Computed values

Compound, Symmetry, System, Theory, Remark, Result
CaAg₅In, "I4̄m2, no. 119", -, HSE12s, -, average DOS within approximately ±0.2 eV of the Fermi level 0.324 states/eV per atom
La₂Rh₂Ag, "P2/m, no. 10", +1.2% (001) biaxial strain, r2SCAN, -, average DOS within approximately ±0.2 eV of the Fermi level 0.550 states/eV per atom; E_strained − E_unstrained 3.448 meV/atom; average in-plane stress (tensile positive) 1.647 GPa
SrRuIrAs2, I-4m2, on the lattice of BaRuIrAs2, PBEsol, -, average DOS within approximately ±0.2 eV of the Fermi level 0.408 states/eV per atom; intraband plasma frequency ωp (isotropic average) 3.299 eV; intraband plasma energy for polarisation parallel to the basal plane 3.535 eV; c-axis Drude plasma frequency 2.765 eV; orientation-averaged ρλ product 21.42 10⁻¹⁶ Ω m²; product of resistivity and electron mean free path in the ab plane 19.83 10⁻¹⁶ Ω m²
VAu, "P4/nmm, no. 129", -, r²SCAN+SOC, -, average DOS within approximately ±0.2 eV of the Fermi level 0.609 states/eV per atom; maximum atom-resolved spin moment 0.812 μ_B; largest magnitude of the atomic orbital moment μL 0.003 μ_B
LaCuZnAl₂, "I4̄m2, no. 119", -, BLYP, -, average DOS within approximately ±0.2 eV of the Fermi level 0.472 states/eV per atom
MoSi2C3, P3m1, -, r2SCAN, -, average DOS within approximately ±0.2 eV of the Fermi level 0.217 states/eV per atom; intraband plasma frequency ωp (isotropic average) 2.475 eV; intraband plasma energy for polarisation parallel to the basal plane 2.902 eV; c-axis Drude plasma frequency 1.240 eV; orientation-averaged ρλ product 29.81 10⁻¹⁶ Ω m²; product of resistivity and electron mean free path in the ab plane 21.62 10⁻¹⁶ Ω m²
HfSn2, Cmcm, -, PBEsol, -, average DOS within approximately ±0.2 eV of the Fermi level 0.376 states/eV per atom
Sr₂MgAl, "P4mm, no. 99", -, r²SCAN-L, doubtful, average DOS within approximately ±0.2 eV of the Fermi level 0.793 states/eV per atom
V₄C, "I4₁/amd, no. 141", -, HSE06, -, average DOS within approximately ±0.2 eV of the Fermi level 0.343 states/eV per atom
Ta₂NbSb, "P4₂/mmc, no. 131", -, LDA, -, average DOS within approximately ±0.2 eV of the Fermi level 0.449 states/eV per atom
Zr₃RuPd₂Al₃, "P6̄2m, no. 189", -, HSE06, -, average DOS within approximately ±0.2 eV of the Fermi level 0.489 states/eV per atom
V2NiSi, P4/mmm, -, PBEsol, -, average DOS within approximately ±0.2 eV of the Fermi level 0.868 states/eV per atom; mean magnitude of the group velocity on the Fermi surface 2.925 10⁵ m/s
In₂Al₂AsBi₃, "R3m, no. 160", in the unit cell of In₂Al₂AsSb₃, PBEsol, -, average DOS within approximately ±0.2 eV of the Fermi level 0.052 states/eV per atom
MgZnGa, "F4̄3m, no. 216", -, HSE06, -, average DOS within approximately ±0.2 eV of the Fermi level 0.291 states/eV per atom; mean magnitude of the group velocity on the Fermi surface 11.73 10⁵ m/s; VRH shear modulus G 26.20 GPa; aggregate Young's modulus Y (VRH) 67.34 GPa; C11 78.91 GPa; C12 38.85 GPa
Fe2P-type Pd₂Ge, -, "(0001) plane strained biaxially by +3%, remaining dimensions unchanged", PBEsol, -, average DOS within approximately ±0.2 eV of the Fermi level 0.259 states/eV per atom; E_strained − E_unstrained 30.44 meV/atom; average in-plane stress (tensile positive) 10.10 GPa
YCo₂Si₂, "I4/mmm, no. 139", in the unit cell of YAu₂Si₂, optB88-vdW, -, average DOS within approximately ±0.2 eV of the Fermi level 0.675 states/eV per atom; spin polarization near the Fermi level 15.02 %; maximum atom-resolved spin moment 0.603 μ_B
Ta₄Cr₃, "P6/mmm, no. 191", -, r²SCAN+rVV10, -, average DOS within approximately ±0.2 eV of the Fermi level 0.693 states/eV per atom
NiVF₆, "R3̄, no. 148", -, PBEsol+SOC, not the ground state, average DOS within approximately ±0.2 eV of the Fermi level 0.997 states/eV per atom; maximum atom-resolved spin moment 1.624 μ_B; largest magnitude of the atomic orbital moment μL 0.161 μ_B
GdTi₂Mn₃, "P4/mmm, no. 123", -, r2SCAN, not the ground state; doubtful, average DOS within approximately ±0.2 eV of the Fermi level 1.040 states/eV per atom; spin polarization near the Fermi level -39.50 %; VRH shear modulus G 35.63 GPa; aggregate Young's modulus Y (VRH) 90.14 GPa; C11 88.02 GPa; C12 51.46 GPa
RhNiP, "P4/nmm, no. 129", -, vdW-DF3-opt1, -, average DOS within approximately ±0.2 eV of the Fermi level 0.137 states/eV per atom
NaO₃, "P2₁, no. 4", uniaxial strain ε = +0.5% along [001], LDA, -, average DOS within approximately ±0.2 eV of the Fermi level 1.132 states/eV per atom
Ag2CuSiSSe3, Cm, -, r2SCAN, -, average DOS within approximately ±0.2 eV of the Fermi level 0.661 states/eV per atom
Heusler MnFe₂Si, -, -1.6% (110) biaxial strain, HSE06, -, average DOS within approximately ±0.2 eV of the Fermi level 0.336 states/eV per atom; spin polarization near the Fermi level -25.19 %; maximum atom-resolved spin moment 3.776 μ_B
TaNb2W2Ru, Cmmm, -, LDA, -, average DOS within approximately ±0.2 eV of the Fermi level 0.827 states/eV per atom